r²SCAN+D4 run on H2SeO3 (P-1) finished: mass density = 3.08 g/cc, energy above the lowest-energy combination of other phases = 11 meV per atom; vs experimental value: H2SeO3 (P212121): density = 3004 kg/m³ (288 K)
r2SCAN run on Hg1 Pb1 Sr2 (Fm-3m) finished: mass density = 7.28 g/cc, energy above the lowest-energy combination of other phases = -64 meV per atom, crystal binding energy relative to isolated atoms = 2.44 eV atom⁻¹
r2SCAN run on Hg1 Na2 Pb1 (P6_3/mmc) finished: mass density = 6.57 g/cc, energy above the lowest-energy combination of other phases = 16 meV per atom, crystal binding energy relative to isolated atoms = 1.61 eV atom⁻¹, total DOS at the Fermi energy = 0.10 per eV per atom
r2SCAN run on Pt3 Sn3 Ti2 (P6_3/mcm), spin polarization neglected finished: mass density = 11.34 g/cc, crystal binding energy relative to isolated atoms = 5.19 eV atom⁻¹, total DOS at the Fermi energy = 0.536 per eV per atom
r2SCAN run on rubidium tetrafluoroaluminate (P-62m) finished: mass density = 3.58 g/cc, energy above the lowest-energy combination of other phases = 8 meV per atom, crystal binding energy relative to isolated atoms = 4.95 eV atom⁻¹
r2SCAN run on Hf1 Ir2 Nb1 Si2 (Pmn2_1) finished: mass density = 12.94 g/cc, crystal binding energy relative to isolated atoms = 7.10 eV atom⁻¹, total DOS at the Fermi energy = 0.51 per eV per atom
r2SCAN run on Cr1 F6 Mn1 Rb1 (F-43m) finished: mass density = 3.86 g/cc, energy above the lowest-energy combination of other phases = 8 meV per atom, crystal binding energy relative to isolated atoms = 4.47 eV atom⁻¹; vs experimental value: Cr1 F6 Mn1 Rb1 (cubic, Fd-3m): density = 3.76 g/cm³ (pycnometry)
PBE run on Si (C2221), no spin finished: mass density = 2.59 g/cc, crystal binding energy relative to isolated atoms = 4.29 eV atom⁻¹; vs experimental value: Si (Fd-3m): cohesive energy = 109 kcal/mol (298 K); Si (diamond, Fd-3m): density = 2.34 g/cm³ (theoretical (fully dense))
PBE run on S4 Si1 Sr2 (Ama2) finished: mass density = 3.05 g/cc, energy above the lowest-energy combination of other phases = 14 meV per atom, crystal binding energy relative to isolated atoms = 4.44 eV atom⁻¹; vs experimental value: S4 Si1 Sr2 (monoclinic, P21/m): density = 3.23 g/cm³ (X-ray density)
PBE run on Ni5 Sc8 Si7 (Amm2) finished: mass density = 4.35 g/cc, energy above the lowest-energy combination of other phases = 25 meV per atom, crystal binding energy relative to isolated atoms = 5.27 eV atom⁻¹, total DOS at the Fermi energy = 0.49 per eV per atom
r2SCAN run on GdAu2Ge2 (I4/mmm) finished: mass density = 11.59 g/cc, energy above the lowest-energy combination of other phases = 53 meV per atom, crystal binding energy relative to isolated atoms = 4.22 eV atom⁻¹, total DOS at the Fermi energy = 0.26 per eV per atom
r2SCAN run on Os1 Pa1 (Cmcm) finished: mass density = 16.59 g/cc, crystal binding energy relative to isolated atoms = 7.74 eV atom⁻¹, total DOS at the Fermi energy = 0.672 per eV per atom
r2SCAN run on Cu1 Eu1 Si1 (Pnma) finished: mass density = 7.05 g/cc, energy above the lowest-energy combination of other phases = 36 meV per atom, crystal binding energy relative to isolated atoms = 4.03 eV atom⁻¹, total DOS at the Fermi energy = 0.93 per eV per atom
r2SCAN run on CsVCl3 (P63/mmc) finished: mass density = 3.48 g/cc, energy above the lowest-energy combination of other phases = -68 meV per atom, crystal binding energy relative to isolated atoms = 3.88 eV atom⁻¹
r²SCAN+rVV10 run on Mg5 O9 Te2 (P1) finished: mass density = 4.13 g/cc, crystal binding energy relative to isolated atoms = 4.73 eV atom⁻¹
r2SCAN run on Li1 N2 Nb1 (Fdd2) finished: mass density = 5.22 g/cc, energy above the lowest-energy combination of other phases = 9 meV per atom, crystal binding energy relative to isolated atoms = 5.53 eV atom⁻¹
r²SCAN+rVV10 run on pyrite-type tin(IV) oxide (Pa-3) finished: mass density = 7.60 g/cc, energy above the lowest-energy combination of other phases = 84 meV per atom, crystal binding energy relative to isolated atoms = 4.92 eV atom⁻¹; vs experimental value: SnO2 (phase not stated): density = 6950 kg/m³ (tetragonal); SnO2 (tetragonal, P42/mnm): cohesive energy = 4.77 eV per atom (atomization enthalpy at 298 K, thermochemical cycle)
PBE run on H7 Na1 Nb2 (Cmcm) finished: mass density = 4.38 g/cc, energy above the lowest-energy combination of other phases = -7 meV per atom, crystal binding energy relative to isolated atoms = 3.29 eV atom⁻¹, total DOS at the Fermi energy = 0.21 per eV per atom
PBE run on As1 Ge1 Te4 Zr4 (P2/m) finished: mass density = 6.31 g/cc, energy above the lowest-energy combination of other phases = 4 meV per atom, crystal binding energy relative to isolated atoms = 5.05 eV atom⁻¹, total DOS at the Fermi energy = 0.34 per eV per atom
r²SCAN+U run on Co11 Li21 O32 (C2) finished: mass density = 4.24 g/cc, energy above the lowest-energy combination of other phases = 18 meV per atom
r²SCAN+rVV10 run on Ca2PbCl6 (P-6) finished: mass density = 4.01 g/cc, energy above the lowest-energy combination of other phases = 34 meV per atom, crystal binding energy relative to isolated atoms = 4.04 eV atom⁻¹
r2SCAN run on potassium scandium double tungstate (P-3m1) finished: mass density = 4.60 g/cc, crystal binding energy relative to isolated atoms = 6.30 eV atom⁻¹
r²SCAN+rVV10 run on Cd2 Sb1 Te4 Tl1 (R-3m) finished: mass density = 6.38 g/cc, energy above the lowest-energy combination of other phases = 51 meV per atom, crystal binding energy relative to isolated atoms = 2.56 eV atom⁻¹
PBEsol run on B2 Co1 Cr1 (Amm2) finished: mass density = 6.95 g/cc, total DOS at the Fermi energy = 0.71 per eV per atom
r²SCAN+U run on FeSb3O8 (Amm2) finished: mass density = 6.22 g/cc, energy above the lowest-energy combination of other phases = 166 meV per atom, total DOS at the Fermi energy = 0.16 per eV per atom
PBE run on RbFeTe2 (I4/mcm) finished: mass density = 4.89 g/cc, crystal binding energy relative to isolated atoms = 3.00 eV atom⁻¹
r2SCAN run on Co1 Pd2 Sn3 Y3 (P-62m) finished: mass density = 7.90 g/cc, energy above the lowest-energy combination of other phases = 25 meV per atom, crystal binding energy relative to isolated atoms = 4.72 eV atom⁻¹, total DOS at the Fermi energy = 0.46 per eV per atom
r²SCAN+rVV10 run on YAgSe2 (P-421m) finished: mass density = 6.09 g/cc, crystal binding energy relative to isolated atoms = 4.66 eV atom⁻¹; vs experimental value: YAgSe2 (orthorhombic, AgErSe2 type, P212121): density = 5.79 g/cm³ (X-ray density)
r²SCAN+rVV10 run on Bi1 F3 P6 (P-1) finished: mass density = 4.25 g/cc, energy above the lowest-energy combination of other phases = 56 meV per atom, crystal binding energy relative to isolated atoms = 3.66 eV atom⁻¹
r2SCAN run on Ba2 Cu2 S5 Th1 (C2/m) finished: mass density = 5.49 g/cc, energy above the lowest-energy combination of other phases = -48 meV per atom, crystal binding energy relative to isolated atoms = 5.06 eV atom⁻¹
r2SCAN run on Al1 Li3 S3 (C2) finished: mass density = 1.89 g/cc, energy above the lowest-energy combination of other phases = 38 meV per atom, crystal binding energy relative to isolated atoms = 3.91 eV atom⁻¹
r2SCAN run on scheelite ytterbium orthoarsenate finished: mass density = 7.65 g/cc, energy above the lowest-energy combination of other phases = -248 meV per atom, crystal binding energy relative to isolated atoms = 5.11 eV atom⁻¹